Computed values

| compound | space group | functional | remark | net spin moment [μB per atom] |
|---|---|---|---|---|
| F₆SrU | P4₂/m, no. 84 | r²SCAN+rVV10 | - | 0.00 |
| BaPb2F6 | P321 | PBE0 | - | 0.00 |
| Ge₂LaNi | Cmcm, no. 63 | r2SCAN | - | 0.00 |
| CuHS | P212121 | PBE | - | 0.00 |
| BeO₃Si | R3̄c, no. 167 | PBE | - | 0.00 |
| CrK₃Se₃ | P6₃/mcm, no. 193 | PBE | - | 0.00 |
| AsBr₂Cd₂ | P2₁/c, no. 14 | r²SCAN+rVV10 | - | 0.00 |
| Cl₄GaHg | C2/m, no. 12 | rev-vdW-DF2 | - | 0.00 |
| BaCaSi | Pnma, no. 62 | PBE | - | 0.00 |
| IrPSe | Pmn2₁, no. 31 | r2SCAN | - | 0.00 |
| RbNiCl3 | Pm-3m | r²SCAN+U+rVV10 | - | 0.00 |
| As₄Cs₇Fe₄I₅ | P4/mmm, no. 123 | r2SCAN | - | 0.00 |
| Ag₂AsS₂ | C2/m, no. 12 | r²SCAN+rVV10 | - | 0.00 |
| Sm₃Zn₁₁ | Immm, no. 71 | PBE | 4f moments left out | 0.00 |
| O₃SbV | R3̄, no. 148 | r2SCAN | - | 0.00 |
| potassium ferrate(V) (K₃FeO₄) | I4̄2m, no. 121 | PBE | - | 0.00 |
| BrF₂Sb | P2₁, no. 4 | r²SCAN+D4 | - | 0.00 |
| Co₂HfSc | Fm3̄m, no. 225 | r2SCAN | - | 0.28 |
| BNiRe₃ | P6₃/mmc, no. 194 | r2SCAN | - | 0.00 |
| Fe₂Ga₄Li | I4/mmm, no. 139 | PBE | - | 0.00 |
| barium aluminum sulfide (BaAl₂S₄) | Cccm, no. 66 | PBE | - | 0.00 |
| GdMg₂ | P6/mmm, no. 191 | PBE | - | 0.00 |
| Y2MgF8 | C2/m | r2SCAN | - | 0.00 |
| Cl₆Li₃Y | R3, no. 146 | r²SCAN+rVV10 | - | 0.00 |
| CrSe₆Ta₃ | P6₃22, no. 182 | PBE | - | 0.30 |
| Ti3Ni4 | R-3 | r2SCAN | - | 0.00 |
| FSTb | P6₃/mmc, no. 194 | PBE | 4f moments left out | 0.00 |
| penroseite (nickel diselenide) | - | PBE | - | 0.00 |
| Cl₇Cs₃Ni₂ | Cmmm, no. 65 | r²SCAN+U | - | 0.00 |
| H₁₁Na₂Ta₄W₅ | P2/m, no. 10 | r2SCAN | - | 0.00 |
| Ag₂F₈LuNa | I422, no. 97 | r2SCAN | - | 0.00 |
| Br₆HfRb₂ | P3̄m1, no. 164 | r²SCAN+rVV10 | - | 0.00 |